First-principles data

interstitial F in amorphous InGaZnO4 of low density (4.75 g/cm³) (charge -1, as a fluoride ion, with F bonded to Ga at 2.06 Å, In at 2.18 Å) was studied in r²SCAN (remark: a learned potential made the glass), where its highest harmonic wavenumber of the defect's atoms, with the host held equals 340 cm-1 and its Bader charge of that F equals -0.80 e.